First-principles data

HfZrTi₂Fe₄Ir₄Ga₄ [No. 121] was studied in DFT (r2SCAN), where its energy of mixing from HfTiFe2Ir2Ga2 and ZrTiFe2Ir2Ga2 in the P-4m2 structure equals 0.151 meV/atom.